Computed values

| Crystal | System | Functional | Remark | Passivation reaction energy (negative if exothermic) exchanging atoms with O2 molecules and grey As (Fermi level at mid-gap of GaAs) [eV] |
|---|---|---|---|---|
| O_As at an interfacial As dangling bond with three Ga back-bonds in HfO2/GaAs(110) | 1.1 Å inside GaAs from its lower (110) interface with HfO2 (interface 2) | HISS | one site in one model; includes a wider rearrangement of the stack; not checked against measurements | -2.31 |